Relaxed structures from a DFT study of the reaction O-H* + Ta(NMe2)5 → O-Ta(NMe2)4* + HNMe2 (first ligand exchange) on hydroxylated monoclinic ZrO2(-111), with 4.5 bridging OH per nm²

They can include metastable forms, forms that only their symmetry keeps from distorting, and reference structures, such as a clean host or a free molecule. Many lattices were held, and may come from another functional. Learned potentials proposed many of the starting structures, and made any amorphous part.

A slab (10 C, 42 H, 5 N, 78 O, 1 Ta and 36 Zr atoms), relaxed in r2SCAN+rVV10 with the first 45 atoms held:
172
Lattice="11.9703 0 0 -4.9808 11.1149 0 0 0 30" pbc="T T F"
H 0.136 2.003 6.001
H 6.455 5.707 6.001
H 0.808 9.414 6
H 7.439 2.71 6.131
H 1.79 6.416 6.131
H -3.862 10.115 6.135
O -0.314 2.757 6.399
O 6.005 6.461 6.4
O 0.357 10.167 6.4
O 7.946 3.331 6.665
O 2.297 7.037 6.664
O -3.355 10.739 6.665
O 10.665 0.424 7.316
O 5.014 4.129 7.315
O -0.636 7.834 7.316
O 4.15 0.677 7.63
O 8.146 0.699 7.563
Zr 9.684 2.355 7.648
O -1.501 4.382 7.631
O 2.496 4.404 7.561
Zr 4.033 6.059 7.648
O -3.154 8.109 7.562
O 4.819 8.087 7.63
Zr -1.617 9.764 7.648
Zr 3.741 2.632 8.046
Zr -1.91 6.337 8.046
Zr 4.411 10.042 8.046
Zr 6.226 0.108 8.101
Zr 0.575 3.813 8.1
Zr 6.894 7.518 8.101
O 1.75 2.014 8.175
O 8.07 5.719 8.178
O 2.42 9.424 8.178
Zr 0.501 0.4 8.405
Zr 6.821 4.106 8.405
Zr 1.17 7.811 8.405
O 5.89 2.14 8.743
O 0.24 5.845 8.743
O 6.559 9.55 8.743
O -0.659 2.231 9.026
O 5.661 5.936 9.027
O 0.01 9.641 9.027
O 8.57 3.07 9.241
O 2.919 6.775 9.241
O -2.731 10.48 9.24
O 3.799 3.014 9.99
O -1.851 6.725 9.988
O 4.469 10.428 9.988
O 6.685 0.198 10.321
O 1.034 3.898 10.317
O 7.355 7.606 10.317
O 0.242 0.316 10.547
O 6.562 4.021 10.547
O 0.911 7.726 10.548
Zr 5.56 2.032 10.846
Zr -0.09 5.736 10.846
Zr 6.233 9.442 10.843
O 4.247 0.463 11.013
O -1.407 4.168 11.005
O 4.916 7.874 11.009
Zr -0.285 2.341 11.172
Zr 6.036 6.047 11.171
Zr 0.389 9.752 11.177
Zr 8.617 3.559 11.264
Zr 2.968 7.263 11.265
Zr -2.681 10.968 11.268
O 9.741 1.729 11.427
O 4.093 5.43 11.425
O -1.554 9.138 11.435
Zr 8.425 0.158 11.588
Zr 2.773 3.861 11.585
Zr -2.875 7.569 11.586
O 1.779 1.874 11.888
O 8.092 5.586 11.887
O 2.444 9.288 11.887
O 7.302 1.997 12.117
O 1.652 5.693 12.103
O -3.997 9.405 12.106
O 4.539 2.881 12.445
O -1.124 6.576 12.445
O 5.203 10.284 12.441
O -0.216 2.855 13.193
O 6.099 6.554 13.202
O 0.446 10.265 13.21
O 8.994 3.675 13.395
O 3.349 7.358 13.392
O -2.297 11.076 13.41
O 8.101 0.049 13.694
O 2.451 3.753 13.695
O -3.196 7.47 13.697
Zr 1.531 1.78 14.028
Zr 7.848 5.494 14.028
Zr 2.202 9.186 14.033
O 0.255 0.188 14.216
O 0.923 7.587 14.186
Zr 7.764 2.09 14.322
O 6.588 3.893 14.258
Zr 2.101 5.79 14.313
Zr -3.545 9.503 14.328
Zr 4.599 3.267 14.386
Zr -1.056 6.983 14.387
Zr 5.263 10.675 14.378
O 9.843 1.533 14.774
Zr -1.348 3.553 14.78
O 4.185 5.228 14.821
Zr 4.968 7.243 14.787
O -1.464 8.946 14.842
Zr -0.661 10.959 14.801
O 5.843 1.511 14.868
O 0.186 5.202 14.865
O 6.509 8.913 14.874
O 3.327 1.763 15.131
O -2.328 5.478 15.127
O 4 9.155 15.105
O 1.1 9.966 15.746
O 0.389 2.562 15.769
O 6.713 6.276 15.775
O 8.654 3.148 16.03
O 2.911 6.844 16.011
O -2.772 10.544 16.043
H 0.903 3.199 16.28
H 7.22 6.92 16.284
H 1.715 0.169 16.42
H 8.204 3.905 16.425
H 1.58 10.437 16.445
H 2.434 7.545 16.479
H 8.878 0.711 16.93
H 0.304 6.834 16.954
H -0.208 8.511 17.271
H 4.198 10.132 17.402
H -1.086 11.06 17.447
H 5.503 0.741 17.577
C 0.065 7.569 17.744
C 8.949 0.015 17.78
C 4.666 0.327 18.14
H 3.781 7.087 18.102
H 5.229 8.112 18.093
H 7.282 2.055 18.159
H -0.808 7.169 18.286
H 9.8 0.372 18.383
H 1.893 5.742 18.387
N 7.718 0.01 18.553
N 1.201 7.732 18.64
H 4.183 1.158 18.681
C 4.461 7.645 18.741
C 7.43 1.364 19.003
H -1.805 9.487 18.967
N 0.108 10.394 19.041
C 1.561 6.429 19.183
H 5 6.932 19.387
Ta 1.899 9.479 19.418
N 3.771 8.644 19.526
H 6.54 1.391 19.633
H 8.275 1.759 19.589
H 0.692 5.967 19.677
C -1.072 9.847 19.703
H 5.58 9.717 19.801
H 2.366 6.512 19.914
H -1.573 10.615 20.312
H -0.804 9.014 20.358
C 4.738 9.316 20.385
H 4.279 10.145 20.93
H 5.163 8.614 21.12
H 5.553 0.261 21.412
N 1.687 9.592 21.394
H 2.746 7.821 21.804
C 0.994 10.651 22.107
C 2.194 8.601 22.328
H 0.176 10.243 22.721
H 6.661 0.063 22.787
H 1.369 8.132 22.885
H 2.867 9.063 23.066

A slab (8 C, 35 H, 4 N, 78 O, 1 Ta and 36 Zr atoms), relaxed in r2SCAN+rVV10 with the first 45 atoms held:
162
Lattice="11.9703 0 0 -4.9808 11.1149 0 0 0 30" pbc="T T F"
H 0.136 2.003 6.001
H 6.455 5.707 6.001
H 0.808 9.414 6
H 7.439 2.711 6.131
H 1.79 6.416 6.131
H -3.862 10.115 6.135
O -0.314 2.757 6.399
O 6.005 6.461 6.4
O 0.357 10.167 6.4
O 7.946 3.331 6.665
O 2.297 7.037 6.664
O -3.355 10.739 6.665
O 10.665 0.424 7.316
O 5.014 4.129 7.315
O -0.636 7.834 7.316
O 4.149 0.677 7.63
O 8.146 0.699 7.563
Zr 9.684 2.355 7.648
O -1.501 4.382 7.631
O 2.496 4.404 7.561
Zr 4.033 6.059 7.648
O -3.155 8.109 7.562
O 4.819 8.087 7.63
Zr -1.617 9.764 7.648
Zr 3.741 2.632 8.046
Zr -1.91 6.337 8.046
Zr 4.411 10.042 8.046
Zr 6.226 0.108 8.101
Zr 0.575 3.813 8.1
Zr 6.894 7.518 8.101
O 1.751 2.014 8.175
O 8.07 5.719 8.178
O 2.42 9.424 8.178
Zr 0.501 0.4 8.405
Zr 6.821 4.106 8.405
Zr 1.17 7.811 8.405
O 5.89 2.14 8.743
O 0.24 5.845 8.743
O 6.559 9.55 8.743
O -0.659 2.231 9.026
O 5.661 5.936 9.027
O 0.01 9.641 9.027
O 8.57 3.07 9.241
O 2.919 6.775 9.241
O -2.731 10.48 9.241
O 3.791 2.998 9.992
O -1.846 6.721 9.995
O 4.474 10.448 9.971
O 6.669 0.203 10.314
O 1.037 3.892 10.331
O 7.357 7.595 10.306
O 0.249 0.318 10.549
O 6.568 4.026 10.544
O 0.908 7.721 10.548
Zr 5.557 2.035 10.842
Zr 6.234 9.438 10.835
Zr -0.094 5.742 10.865
O -1.404 4.173 11.007
O 4.916 7.872 10.993
O 4.247 0.46 11.069
Zr -0.278 2.335 11.178
Zr 6.042 6.047 11.161
Zr 2.974 7.257 11.246
Zr 0.39 9.749 11.183
Zr 8.622 3.568 11.26
Zr -2.681 10.943 11.292
O 9.746 1.739 11.428
O 4.087 5.427 11.405
O -1.552 9.132 11.43
Zr 8.422 0.174 11.556
Zr 2.772 3.861 11.594
Zr -2.868 7.566 11.587
O 2.456 9.294 11.839
O 1.799 1.843 11.921
O 8.108 5.595 11.891
O 7.301 2.009 12.106
O 1.656 5.699 12.117
O -4.004 9.387 12.078
O 4.555 2.91 12.436
O 5.162 10.276 12.4
O -1.101 6.599 12.482
O -0.215 2.872 13.189
O 6.099 6.532 13.174
O 0.431 10.168 13.237
O 8.996 3.674 13.395
O 3.351 7.361 13.378
O -2.297 10.965 13.535
O 8.096 0.062 13.66
O 2.44 3.755 13.695
O -3.132 7.516 13.712
Zr 1.509 1.753 14.04
Zr 7.833 5.507 14.029
Zr 2.233 9.174 13.97
O 0.209 0.193 14.077
O 0.927 7.589 14.237
Zr 7.795 2.104 14.315
O 6.599 3.891 14.273
Zr 2.113 5.792 14.312
Zr 5.231 10.685 14.331
Zr 4.598 3.278 14.37
Zr -3.617 9.489 14.358
Zr -1.056 6.995 14.453
O 6.422 8.907 14.714
O 9.831 1.537 14.784
Zr -1.342 3.566 14.775
O 4.185 5.221 14.794
Zr 4.977 7.261 14.781
O 5.855 1.507 14.865
O 0.18 5.218 14.871
Zr -0.549 11.024 14.893
O 3.335 1.747 15.048
O -2.32 5.484 15.12
O 3.982 9.184 15.123
O -1.575 8.921 15.337
O 6.749 6.351 15.689
O 1.237 9.967 15.669
O 0.379 2.565 15.758
O 8.665 3.158 16.036
O 3.014 6.858 16.018
H 7.314 6.984 16.216
O -3.45 10.353 16.241
H 0.899 3.162 16.309
H 1.756 10.439 16.327
H 8.214 3.917 16.427
H 2.594 7.647 16.383
H 0.36 7.966 16.474
H -0.079 6.384 17.219
H 2.575 1.431 17.256
N -0.864 11.081 17.26
H 4.213 2.091 17.44
C 0.115 7.455 17.405
H 6.484 9.293 17.409
Ta -2.427 9.409 17.486
N 8.052 7.891 17.589
C 3.55 1.252 17.705
H 5.947 7.636 17.765
H 6.068 0.545 17.898
H 9.207 6.158 17.915
H 7.454 5.906 18.005
H 1.023 7.486 18.031
C 6.729 8.387 17.967
H 0.759 9.901 17.968
H 0.364 0.196 18.096
N -0.993 8.099 18.061
C 0.324 10.888 18.102
C 8.268 6.603 18.249
H 3.439 1.258 18.797
H 6.68 8.616 19.043
C 0.796 0.153 19.095
N -3.048 10.35 19.142
H 0.066 10.991 19.166
H 8.285 6.694 19.347
H 1.114 1.169 19.372
C -1.072 7.623 19.436
H -1.059 6.523 19.471
H 7.008 10.963 19.81
H -1.989 7.946 19.931
H -0.213 7.982 20.025
H -1.482 9.901 20.495
C -2.443 10.411 20.461
H 2.707 0.342 20.76
H -3.1 9.962 21.223

A slab (8 C, 35 H, 4 N, 78 O, 1 Ta and 36 Zr atoms), relaxed in r2SCAN+rVV10 with the first 45 atoms held:
162
Lattice="11.9703 0 0 -4.9808 11.1149 0 0 0 30" pbc="T T F"
H 0.136 2.003 6.001
H 6.455 5.707 6.001
H 0.808 9.414 6
H 7.439 2.711 6.131
H 1.79 6.416 6.131
H -3.862 10.115 6.135
O -0.314 2.757 6.399
O 6.005 6.461 6.4
O 0.357 10.167 6.4
O 7.946 3.331 6.665
O 2.297 7.037 6.664
O -3.355 10.739 6.665
O 10.665 0.424 7.316
O 5.014 4.129 7.315
O -0.636 7.834 7.316
O 4.149 0.677 7.63
O 8.146 0.699 7.563
Zr 9.684 2.355 7.648
O -1.501 4.382 7.631
O 2.496 4.404 7.561
Zr 4.033 6.059 7.648
O -3.155 8.109 7.562
O 4.819 8.087 7.63
Zr -1.617 9.764 7.648
Zr 3.741 2.632 8.046
Zr -1.91 6.337 8.046
Zr 4.411 10.042 8.046
Zr 6.226 0.108 8.101
Zr 0.575 3.813 8.1
Zr 6.894 7.518 8.101
O 1.751 2.014 8.175
O 8.07 5.719 8.178
O 2.42 9.424 8.178
Zr 0.501 0.4 8.405
Zr 6.821 4.106 8.405
Zr 1.17 7.811 8.405
O 5.89 2.14 8.743
O 0.24 5.845 8.743
O 6.559 9.55 8.743
O -0.659 2.231 9.026
O 5.661 5.936 9.027
O 0.01 9.641 9.027
O 8.57 3.07 9.241
O 2.919 6.775 9.241
O -2.731 10.48 9.241
O 3.793 3.002 9.992
O -1.845 6.724 9.993
O 4.472 10.447 9.972
O 6.672 0.203 10.314
O 1.036 3.894 10.33
O 7.356 7.596 10.307
O 0.248 0.318 10.549
O 6.567 4.026 10.545
O 0.908 7.722 10.548
Zr 5.557 2.036 10.843
Zr 6.232 9.439 10.835
Zr -0.094 5.742 10.864
O -1.406 4.173 11.004
O 4.916 7.871 10.995
O 4.247 0.461 11.058
Zr -0.279 2.336 11.176
Zr 6.041 6.048 11.163
Zr 2.973 7.258 11.248
Zr 0.39 9.75 11.182
Zr 8.621 3.566 11.26
Zr -2.68 10.95 11.289
O 9.745 1.737 11.43
O 4.089 5.429 11.409
O -1.551 9.133 11.435
Zr 8.421 0.171 11.559
Zr 2.772 3.861 11.593
Zr -2.866 7.564 11.584
O 2.453 9.293 11.845
O 1.796 1.852 11.913
O 8.106 5.595 11.89
O 7.3 2.006 12.109
O 1.656 5.699 12.115
O -4.003 9.387 12.077
O 4.555 2.909 12.438
O 5.158 10.271 12.402
O -1.104 6.597 12.478
O -0.216 2.88 13.185
O 6.099 6.533 13.183
O 0.438 10.193 13.235
O 8.993 3.672 13.394
O 3.354 7.364 13.383
O -2.299 10.984 13.504
O 8.097 0.061 13.669
O 2.441 3.757 13.697
O -3.138 7.513 13.708
Zr 1.508 1.753 14.034
Zr 7.835 5.503 14.027
Zr 2.231 9.176 13.979
O 0.203 0.199 14.052
O 0.921 7.593 14.214
Zr 7.79 2.102 14.32
O 6.597 3.892 14.276
Zr 2.108 5.793 14.31
Zr -3.613 9.495 14.33
Zr 5.233 10.686 14.332
Zr 4.598 3.277 14.374
Zr -1.063 7.013 14.448
O 6.431 8.91 14.72
O 9.835 1.538 14.789
Zr -1.343 3.567 14.769
O 4.185 5.223 14.805
Zr 4.976 7.261 14.786
O 5.86 1.503 14.878
O 0.185 5.221 14.876
Zr -0.562 11.012 14.881
O 3.336 1.742 15.039
O -2.322 5.484 15.108
O 3.984 9.182 15.126
O -1.576 8.964 15.268
O 6.759 6.346 15.71
O 1.209 9.931 15.691
O 0.386 2.576 15.759
O 8.664 3.163 16.036
O 2.993 6.862 16.02
H 7.317 6.984 16.219
O -3.409 10.445 16.179
H 0.904 3.221 16.254
H 1.729 10.437 16.321
H 8.208 3.921 16.423
H 2.57 7.648 16.387
H 0.269 7.723 16.452
H -0.914 6.43 16.925
H 2.697 1.632 17.235
N 4.121 0.056 17.31
C -0.273 7.254 17.283
H 6.512 9.415 17.345
H 4.37 2.167 17.458
Ta -2.446 9.578 17.511
N 8.076 8.032 17.644
C 3.638 1.385 17.717
H 5.961 7.755 17.678
H 6.096 0.589 17.899
H 0.824 0.884 17.901
H 0.492 6.77 17.902
C 6.726 8.513 17.922
N -1.019 8.246 18.019
H 0.741 9.953 17.988
H 7.512 6.05 18.138
H -2.712 6.343 18.089
C 0.339 10.953 18.129
C 8.3 6.783 18.366
H 3.499 1.414 18.807
C 0.855 0.547 18.937
H 6.597 8.751 18.989
N -3.277 10.483 19.089
H 11.797 0.308 19.245
H 0.105 11.075 19.198
C -0.725 8.198 19.443
H 8.29 6.925 19.46
H 1.203 1.377 19.57
H 0.361 8.208 19.615
H -1.137 7.3 19.932
H -1.117 9.077 19.961
C -3.378 9.979 20.449
H -3.062 8.937 20.522
H -4.417 10.028 20.801
H -2.771 10.572 21.152

A slab (8 C, 35 H, 4 N, 78 O, 1 Ta and 36 Zr atoms), relaxed in r2SCAN+rVV10 with the first 45 atoms held:
162
Lattice="11.9703 0 0 -4.9808 11.1149 0 0 0 30" pbc="T T F"
H 0.136 2.003 6.001
H 6.455 5.707 6.001
H 0.808 9.414 6
H 7.439 2.711 6.131
H 1.79 6.416 6.131
H -3.862 10.115 6.135
O -0.314 2.757 6.399
O 6.005 6.461 6.4
O 0.357 10.167 6.4
O 7.946 3.331 6.665
O 2.297 7.037 6.664
O -3.355 10.739 6.665
O 10.665 0.424 7.316
O 5.014 4.129 7.315
O -0.636 7.834 7.316
O 4.149 0.677 7.63
O 8.146 0.699 7.563
Zr 9.684 2.355 7.648
O -1.501 4.382 7.631
O 2.496 4.404 7.561
Zr 4.033 6.059 7.648
O -3.155 8.109 7.562
O 4.819 8.087 7.63
Zr -1.617 9.764 7.648
Zr 3.741 2.632 8.046
Zr -1.91 6.337 8.046
Zr 4.411 10.042 8.046
Zr 6.226 0.108 8.101
Zr 0.575 3.813 8.1
Zr 6.894 7.518 8.101
O 1.751 2.014 8.175
O 8.07 5.719 8.178
O 2.42 9.424 8.178
Zr 0.501 0.4 8.405
Zr 6.821 4.106 8.405
Zr 1.17 7.811 8.405
O 5.89 2.14 8.743
O 0.24 5.845 8.743
O 6.559 9.55 8.743
O -0.659 2.231 9.026
O 5.661 5.936 9.027
O 0.01 9.641 9.027
O 8.57 3.07 9.241
O 2.919 6.775 9.241
O -2.731 10.48 9.241
O 3.786 2.981 9.993
O -1.854 6.721 10.002
O 4.457 10.415 9.978
O 6.667 0.194 10.306
O 1.031 3.88 10.341
O 7.359 7.59 10.317
O 0.251 0.313 10.539
O 6.571 4.028 10.547
O 0.913 7.725 10.545
Zr 5.555 2.027 10.84
Zr 6.239 9.434 10.841
Zr -0.113 5.75 10.888
O -1.402 4.168 11.039
O 4.251 0.458 11.108
O 4.923 7.88 11.051
Zr -0.283 2.321 11.165
Zr 6.048 6.046 11.162
Zr 0.41 9.737 11.167
Zr 8.618 3.561 11.257
Zr 2.969 7.266 11.253
Zr -2.682 10.921 11.287
O 9.725 1.744 11.382
O 4.075 5.43 11.388
O -1.542 9.134 11.426
Zr 8.42 0.164 11.567
Zr 2.77 3.862 11.585
Zr -2.838 7.562 11.625
O 1.793 1.805 11.941
O 8.117 5.6 11.919
O 2.455 9.289 11.876
O 7.29 1.994 12.102
O 1.654 5.706 12.114
O -3.998 9.386 12.083
O 4.561 2.933 12.425
O 5.224 10.403 12.385
O -1.085 6.61 12.497
O -0.246 2.745 13.194
O 6.062 6.415 13.185
O 0.443 10.145 13.215
O 8.95 3.631 13.388
O 3.299 7.366 13.393
O -2.369 10.924 13.599
O 8.076 0.035 13.677
O 2.413 3.739 13.671
O -3.086 7.522 13.773
Zr 7.801 5.485 14.04
Zr 1.483 1.737 14.057
Zr 2.168 9.176 14.065
Zr 7.79 2.086 14.313
Zr 2.094 5.775 14.29
O 0.907 7.552 14.332
Zr 5.207 10.656 14.338
Zr 4.58 3.283 14.356
O 6.593 3.89 14.396
O 6.321 8.823 14.372
Zr -3.71 9.41 14.439
O 0.24 0.144 14.502
Zr -1.051 6.946 14.566
O 5.827 1.491 14.718
O 0.155 5.147 14.744
O 9.815 1.517 14.764
Zr -1.367 3.519 14.762
O 4.15 5.212 14.774
Zr 4.934 7.245 14.76
Zr -0.558 11.07 14.77
O 3.303 1.789 15.071
O -2.345 5.404 15.062
O 3.974 9.184 15.135
O -1.433 9.039 15.483
O 6.73 6.433 15.739
O 0.381 2.607 15.772
O 1.061 9.868 15.763
O 3.041 6.858 16.019
O 8.667 3.102 16.056
H 7.206 7.197 16.135
H 0.898 3.274 16.239
H 8.194 3.855 16.432
H 2.622 7.619 16.448
O 7.911 8.932 16.407
H -3.26 9.005 16.935
N -0.644 6.97 17.002
H 2.828 10.284 17.039
N 4.267 0.059 17.052
H 0.026 4.99 17.215
H 1.334 6.187 17.233
H -2.771 7.13 17.181
Ta -0.106 9.068 17.163
H -2.828 10.951 17.173
H 6.268 0.727 17.271
H 2.745 1.487 17.331
H 5.044 2.005 17.335
H -2.127 5.511 17.368
C 0.31 5.997 17.549
C 2.962 0.445 17.587
C 5.267 0.967 17.627
C -1.933 6.565 17.59
H 3.776 9.023 17.839
C 2.893 9.67 17.931
N 1.673 8.893 18.126
H 0.272 5.985 18.645
H 2.939 0.345 18.677
H 5.257 0.93 18.723
H -1.906 6.68 18.679
H -2.948 8.559 18.687
H 3.054 10.316 18.808
H 2.587 7.211 19.024
N -0.929 9.187 19.054
C 1.896 8.025 19.282
C -2.311 8.958 19.472
H 0.964 7.598 19.645
H -2.777 9.89 19.821
H 0.733 10.17 19.927
H 2.357 8.594 20.101
C -0.293 9.894 20.159
H -2.348 8.251 20.315
H -0.843 10.81 20.421
H -0.29 9.264 21.064

A slab (8 C, 35 H, 4 N, 78 O, 1 Ta and 36 Zr atoms), relaxed in r2SCAN+rVV10 with the first 45 atoms held:
162
Lattice="11.9703 0 0 -4.9808 11.1149 0 0 0 30" pbc="T T F"
H 0.136 2.003 6.001
H 6.455 5.707 6.001
H 0.808 9.414 6
H 7.439 2.71 6.131
H 1.79 6.416 6.131
H -3.862 10.115 6.135
O -0.314 2.757 6.399
O 6.005 6.461 6.4
O 0.357 10.167 6.4
O 7.946 3.331 6.665
O 2.297 7.037 6.664
O -3.355 10.739 6.665
O 10.665 0.424 7.316
O 5.014 4.129 7.315
O -0.636 7.834 7.316
O 4.15 0.677 7.63
O 8.146 0.699 7.563
Zr 9.684 2.355 7.648
O -1.501 4.382 7.631
O 2.496 4.404 7.561
Zr 4.033 6.059 7.648
O -3.154 8.109 7.562
O 4.819 8.087 7.63
Zr -1.617 9.764 7.648
Zr 3.741 2.632 8.046
Zr -1.91 6.337 8.046
Zr 4.411 10.042 8.046
Zr 6.226 0.108 8.101
Zr 0.575 3.813 8.1
Zr 6.894 7.518 8.101
O 1.75 2.014 8.175
O 8.07 5.719 8.178
O 2.42 9.424 8.178
Zr 0.501 0.4 8.405
Zr 6.821 4.106 8.405
Zr 1.17 7.811 8.405
O 5.89 2.14 8.743
O 0.24 5.845 8.743
O 6.559 9.55 8.743
O -0.659 2.231 9.026
O 5.661 5.936 9.027
O 0.01 9.641 9.027
O 8.57 3.07 9.241
O 2.919 6.775 9.241
O -2.731 10.48 9.24
O 3.802 3.038 9.97
O -1.857 6.702 9.993
O 4.472 10.428 9.995
O 6.686 0.184 10.307
O 1.017 3.908 10.314
O 7.358 7.597 10.33
O 0.236 0.311 10.548
O 6.568 4.023 10.549
O 0.919 7.731 10.545
Zr 5.562 2.026 10.834
Zr -0.091 5.74 10.842
Zr 6.225 9.45 10.866
O 4.244 0.461 10.995
O 4.918 7.879 11.009
O -1.405 4.165 11.074
Zr -0.286 2.34 11.181
Zr 6.047 6.041 11.178
Zr 0.391 9.749 11.161
Zr -2.679 10.961 11.247
Zr 8.614 3.532 11.293
Zr 2.976 7.273 11.261
O 9.743 1.723 11.426
O 4.098 5.443 11.432
O -1.564 9.132 11.402
Zr 8.429 0.159 11.59
Zr 2.769 3.879 11.554
Zr -2.875 7.567 11.592
O 1.782 1.884 11.839
O 8.118 5.547 11.919
O 2.46 9.298 11.896
O 7.291 1.979 12.081
O 1.653 5.714 12.106
O -3.997 9.402 12.116
O 4.492 2.866 12.394
O -1.09 6.619 12.436
O 5.214 10.312 12.48
O -0.248 2.75 13.238
O 6.113 6.583 13.188
O 0.446 10.234 13.173
O 3.353 7.372 13.402
O -2.311 11.058 13.378
O 8.992 3.554 13.539
O 8.167 0.114 13.716
O 2.445 3.766 13.657
O -3.21 7.455 13.692
Zr 1.551 1.758 13.968
Zr 7.834 5.466 14.04
Zr 2.181 9.212 14.031
O 6.524 3.898 14.1
O 0.251 0.174 14.25
Zr 4.552 3.264 14.323
Zr 2.151 5.806 14.323
O 0.955 7.594 14.281
Zr -3.546 9.486 14.32
Zr 7.671 2.085 14.374
Zr -1.048 6.98 14.372
Zr 5.255 10.699 14.451
O 5.744 1.493 14.716
O 4.179 5.223 14.814
Zr 4.983 7.276 14.773
O -1.464 8.922 14.787
O 6.479 8.912 14.823
Zr -0.684 10.957 14.778
Zr -1.22 3.617 14.893
O 0.212 5.209 14.868
O -2.305 5.445 15.038
O 3.302 1.767 15.119
O 3.99 9.197 15.127
O 9.712 1.517 15.358
O 0.565 2.559 15.667
O 1.09 10.054 15.687
O 6.685 6.258 15.76
O 3.027 6.866 16.044
O -2.636 10.555 16.016
H 1.657 10.69 16.209
H 1.088 3.027 16.323
O 7.829 2.955 16.265
H 6.453 5.508 16.321
H 1.925 0.227 16.382
H 2.579 7.63 16.428
H 11.674 0.578 16.466
H 8.894 5.15 17.242
H 6.278 10.094 17.194
N -1.536 3.675 17.256
C 11.439 0.051 17.391
H 5.807 1.854 17.407
H -1.442 5.798 17.447
Ta 8.89 1.984 17.473
N 7.393 0.472 17.576
C -2.109 4.959 17.7
H 5.296 0.195 17.785
H 0.423 4.263 17.861
H 3.574 9.854 17.875
H 0.377 0.086 18.016
C 6.071 0.957 17.97
H 0.092 2.506 17.973
H 1.824 9.597 17.98
N 10.324 0.674 18.058
C -0.34 3.497 18.09
H 6.624 3.763 18.233
C 2.638 10.294 18.222
H 9.74 4.96 18.791
H 6.034 1.193 19.046
N 8.301 2.888 19.167
H -0.586 3.624 19.153
C 7.147 3.78 19.189
H 2.665 10.376 19.32
C 10.249 0.158 19.421
H 7.459 4.814 19.395
H 5.277 10.173 19.422
H 9.339 0.475 19.932
H 11.116 0.494 20.012
H 6.44 3.485 19.978
H 9.942 2.458 20.432
C 8.976 2.957 20.452
H 9.149 4.004 20.743
H 8.366 2.5 21.247
